r²SCAN+rVV10//rev-vdW-DF2 predicts that the reaction MoO(PhMe)* → MoO* + PhMe* on Mo(110) (remark: the same calculation in rev-vdW-DF2 missed its lab check; the saddle has no imaginary mode on a rigid slab) has an activation barrier from the adsorbed reactant of 0.98 eV. RPBE//rev-vdW-DF2 gives the fragmentation of a C6 chain adsorbed on Ru(0001) into 2 surface-bound CCC species (chain-C6: a chain of bare carbon atoms) an activation barrier from the adsorbed reactant of 1.19 eV. rev-vdW-DF2 gives the elementary step CH₃CHNH* + * → CH₃CNH* + H* on Rh(111) (remark: this method missed its lab check) an activation barrier from the adsorbed reactant of 0.37 eV and an energy of the transition state relative to the gas-phase reactant of -1.26 eV. rev-vdW-DF2 predicts that cleavage of iodine from surface-bound AlI₃, with AlI₂ and I both staying adsorbed, on Al₃Ti(110) terminated by aluminum (remark: this method missed its lab check; it probably has a faster way to split) has an activation barrier from the adsorbed reactant of 0.01 eV and an energy of the transition state relative to the gas-phase reactant of -2.43 eV. rev-vdW-DF2 predicts that the surface reaction SiH₂OC(CH₃)(CHC(CH₃)(O))_ads → acac_ads + SiH₂_ads on Ir(211) (acac: acetylacetonate) (remark: this method missed its lab check; a pose with a barely broken bond is lower; the saddle has no imaginary mode on a rigid slab; the barrier may be too low, as DFT didn't follow the whole path) has an activation barrier from the adsorbed reactant of 0.67 eV. optB88-vdW//rev-vdW-DF2 predicts that Br atom transfer from adsorbed SiBrCl to the Si-terminated (112) surface of tetragonal MoSi₂, leaving SiCl* (remark: the same calculation in rev-vdW-DF2 missed its lab check) has an activation barrier from the adsorbed reactant of 0.18 eV. r²SCAN+rVV10//rev-vdW-DF2 gives the dissociation of CH₃I* into CH₃* and I* on N-terminated ε-TaN(101̄1) (remark: the same calculation in rev-vdW-DF2 missed its lab check) an activation barrier from the adsorbed reactant of 0.48 eV and an energy of the transition state relative to the gas-phase reactant of -1.16 eV.